First-principles data

| Crystal | System | Theory | min. nonbonded d(H···Co), H in adsorbate, Co in surface [Å] | Largest Δr(Si–N) upon adsorption [Å] |
|---|---|---|---|---|
| SiMe3(NMe2) adsorbed on Co(0001), with a full layer of H in fcc hollows | intact molecule, surface coverage 1.19 nm^-2 | r²SCAN+rVV10 | 2.96 | 0.015 |